DFT results

Calculations on regular network Si-O bond near the interface of a-SiO2 with an a-La2O3 overlayer (2.7 Å into the amorphous SiO2 from interface 1, total charge 0, reaction: Si-O + HCl → Si-Cl + H-O) with RPBE (remark: one path at one site in one model; not checked against measurements) yield an energy of the initial state relative to the neutral site alone and HCl in the gas of 0.21 eV, an energy of the transition state relative to the neutral site alone and HCl in the gas of 3.44 eV and an energy of the final state relative to the neutral site alone and HCl in the gas of -0.28 eV.